Task: estimate the HSE06 on r²SCAN geometries result for a Ga atom (neighbours O at 1.84, 1.84, 1.86 and 1.88 Å; nearest metal Ga at 3.01 Å; 4.28 Å from the defect) at interstitial H (charge 0; as H on metal; nearest metals Zn at 1.8 Å, Zn at 2.3 Å, Ga at 2.5 Å, Ga at 2.9 Å and Ga at 3.1 Å) in amorphous Ga-Zn-O with Ga:Zn = 5:1 (remark: a learned potential made the glass; this form is never the stable one in HSE06).
Answer: net s spin on the atom (in its PAW sphere) 0.002 electrons, net p spin on the atom (in its PAW sphere) 0.003 electrons and net d spin on the atom (in its PAW sphere) 0.001 electrons

Task: estimate the HSE06 on r²SCAN geometries result for a Ga atom (neighbours O at 1.82, 1.86 and 1.87 Å; nearest metal Zn at 2.63 Å; 1.84 Å from the defect) with the most spin in its sphere at an O vacancy (charge +1; the missing O was bonded to 2 In, 1 Ga and 1 Zn; nearest metals Ga at 1.8 Å, Zn at 2.0 Å, In at 2.5 Å, In at 3.0 Å and Ga at 3.5 Å) in amorphous multicomponent oxide with In, Ga and Zn cations in a mole ratio of 5:1:3 (remark: a learned potential made the glass; this form is never the stable one in HSE06).
Answer: net s spin on the atom (in its PAW sphere) 0.076 electrons, net p spin on the atom (in its PAW sphere) 0.118 electrons and net d spin on the atom (in its PAW sphere) 0.010 electrons

Task: estimate the HSE06 on r²SCAN geometries result for an O atom (neighbours Zn at 1.87 Å (which has 4 O), Zn at 1.96 Å (4 O), In at 2.10 Å (5 O); H at 2.27 Å; 2.27 Å from the defect) at interstitial H (charge 0; as H on metal; nearest metals Zn at 1.8 Å, Zn at 1.8 Å, In at 2.1 Å, Zn at 2.9 Å and In at 3.5 Å) in amorphous multicomponent oxide with In, Ga and Zn cations in a mole ratio of 5:1:6 (remark: a learned potential made the glass; the structure isn't a minimum in HSE06; this form is never the stable one in HSE06).
Answer: net s spin on the atom (in its PAW sphere) 0.004 electrons and net p spin on the atom (in its PAW sphere) 0.129 electrons

Q: What does HSE06 on r²SCAN geometries give for a Ga atom (neighbours O at 1.86, 1.89, 1.92, 1.97 and 2.05 Å; nearest metal Ga at 2.75 Å; 4.2 Å from the defect) at interstitial H (charge 0; as H on metal; nearest metals Zn at 1.6 Å, Ga at 3.5 Å, Ga at 4.1 Å, Ga at 4.2 Å and In at 4.4 Å) in low-density non-crystalline InGaZnO$_{4}$ (mass density 4.75 g/cm³) (remark: a learned potential made the glass; this form is never the stable one in HSE06)?
A: The net s spin on the atom (in its PAW sphere) is -0.002 electrons, the net p spin on the atom (in its PAW sphere) is -0.001 electrons and the net d spin on the atom (in its PAW sphere) is 0.000 electrons.